Task: estimate the r2SCAN+U result for RhNiOF7 [C2/m, no. 12].
Answer: density 3.84 g/cm³, energy above competing phases 35 meV/atom and states at Fermi level 0.61 per eV per atom

Q: What does DFT-r2SCAN give for NaAlSi2O6 [P1] (no spin)?
A: The density is 2.33 g/cm³ and the cohesive energy is 6.04 eV/atom.
As measured, NaAlSi2O6 (jadeite, C2/c) has a density of 3.3 g/cm³ (298 K).

Task: estimate the r2SCAN+rVV10 result for Ta2ScMgN5 [Cm, no. 8].
Answer: density 7.90 g/cm³, energy above competing phases 45 meV/atom and cohesive energy 6.67 eV/atom

Task: estimate the DFT-r2SCAN result for Ni3Y2Ge3Si2 [C2, no. 5].
Answer: density 6.62 g/cm³, energy above competing phases 39 meV/atom, cohesive energy 5.02 eV/atom and states at Fermi level 0.24 per eV per atom

Q: What does r2SCAN+rVV10 give for KRh3Te3 [Immm]?
A: The density is 6.78 g/cm³, the energy above competing phases is 113 meV/atom, the cohesive energy is 4.14 eV/atom and the states at Fermi level is 0.49 per eV per atom.

Task: estimate the DFT-PBE result for Be2NaRb3F8 [P-3m1, no. 164].
Answer: density 3.30 g/cm³, energy above competing phases -1 meV/atom and cohesive energy 4.49 eV/atom

Task: estimate the DFT-PBE result for BOI [Pmn21, no. 31].
Answer: density 2.48 g/cm³, energy above competing phases 14 meV/atom and cohesive energy 4.89 eV/atom

Q: What does r2SCAN+D4 give for Sb2O3 [Iba2]?
A: The density is 5.83 g/cm³ and the energy above competing phases is 21 meV/atom.
Measurements on Sb2O3 (valentinite, Pccn) find a density of 5.67 g/cm³ (listed as specific gravity).

Q: What does DFT-PBE give for Sc2TiCu2Si3 [Cmcm]?
A: The density is 4.65 g/cm³, the cohesive energy is 4.91 eV/atom and the states at Fermi level is 0.78 per eV per atom.

Task: estimate the DFT-PBE result for MnInO3 [P63/mmc].
Answer: density 6.09 g/cm³, energy above competing phases -2 meV/atom, cohesive energy 4.72 eV/atom and states at Fermi level 0.08 per eV per atom

Task: estimate the DFT-r2SCAN result for HgNa2F4 [Pbam, no. 55].
Answer: density 5.49 g/cm³, energy above competing phases 18 meV/atom and cohesive energy 3.24 eV/atom

Q: What does r2SCAN+rVV10 give for VP2O7 [Fdd2, no. 43]?
A: The density is 2.99 g/cm³, the energy above competing phases is 28 meV/atom and the cohesive energy is 5.63 eV/atom.

Task: estimate the DFT-r2SCAN result for CdLiP [R-3m, no. 166].
Answer: density 4.36 g/cm³ and cohesive energy 2.55 eV/atom

Q: What does DFT-r2SCAN give for CdZr [P4/nmm, no. 129]?
A: The density is 7.75 g/cm³, the energy above competing phases is 10 meV/atom, the cohesive energy is 3.51 eV/atom and the states at Fermi level is 0.70 per eV per atom.

Q: What does DFT-PBE give for aluminium orthophosphate [C2, no. 5]?
A: The density is 1.90 g/cm³, the energy above competing phases is 15 meV/atom and the cohesive energy is 5.85 eV/atom.
In the lab, AlPO4 (phase not stated) shows a density of 2.57 g/cm³ (single crystal).

Task: estimate the DFT-r2SCAN result for GaZnIr4Mn2 [R-3m, no. 166].
Answer: density 15.33 g/cm³, energy above competing phases 9 meV/atom, cohesive energy 5.34 eV/atom and states at Fermi level 0.47 per eV per atom

Task: estimate the r2SCAN+U result for Mn2RbF6 [Imma, no. 74].
Answer: density 3.52 g/cm³ and energy above competing phases 25 meV/atom

Q: What does r2SCAN+rVV10 give for KMo3As3 [P63/m]?
A: The density is 5.73 g/cm³, the energy above competing phases is 163 meV/atom, the cohesive energy is 4.24 eV/atom and the states at Fermi level is 0.80 per eV per atom.

Q: What does r2SCAN+U give for bismuth iron oxide [Cm, no. 8]?
A: The density is 7.01 g/cm³ and the energy above competing phases is 140 meV/atom.
Experimentally, BiFeO3 (R3c) has a density of 8.39 g/cm³ (polycrystal, X-ray).

Q: What does DFT-r2SCAN give for BiIrAc2 [Fm-3m, no. 225] (spin polarisation off)?
A: The density is 11.53 g/cm³, the cohesive energy is 4.66 eV/atom and the states at Fermi level is 0.03 per eV per atom.

Task: estimate the DFT-r2SCAN result for ZrTi5Al3 [P-6m2].
Answer: density 4.43 g/cm³, energy above competing phases 26 meV/atom, cohesive energy 4.77 eV/atom and states at Fermi level 0.97 per eV per atom

Task: estimate the DFT-r2SCAN result for Fe2Co3RuGe2 [P-4m2].
Answer: density 9.19 g/cm³, cohesive energy 4.89 eV/atom and states at Fermi level 0.192 per eV per atom

Q: What does DFT-r2SCAN give for InTl2NaF6 [Fm-3m, no. 225]?
A: The density is 6.78 g/cm³, the energy above competing phases is -35 meV/atom and the cohesive energy is 3.84 eV/atom.

Q: What does r2SCAN+U give for dimanganese trisulfate [P21/c, no. 14]?
A: The density is 3.22 g/cm³.
As measured, Mn2(SO4)3 (hexagonal, R-3) has a density of 3.24 g/cm³.